Computed values

[r2SCAN] Ni2CuSi4 (space group R-3m, #166): E_surf for the lowest-energy termination of the most easily formed face = 1.48 J/m2, Φ (lowest-energy face, lowest-energy termination) = 4.88 eV
[r2SCAN] Ta4AlC3 MAX phase: E_surf for the lowest-energy termination of the most easily formed face = 2.17 J/m2, Φ (lowest-energy face, lowest-energy termination) = 3.79 eV
[r2SCAN] Sc3IrAl3Si2 (space group P-62m, #189): E_surf for the lowest-energy termination of the most easily formed face = 1.48 J/m2
[r2SCAN] B82-Zr2Al: E_surf for the lowest-energy termination of the most easily formed face = 1.79 J/m2, Φ (lowest-energy face, lowest-energy termination) = 4.14 eV